crystal; symmetry; method; surface energy [J/m2]
(10-11)-oriented Mo2CH surface; #166; r²SCAN; 2.32